Compound	Symmetry	Method	Mean atomic volume [Å^3/atom]
Zr5Zn3	I4/mcm, no. 140	DFT-r2SCAN	19.9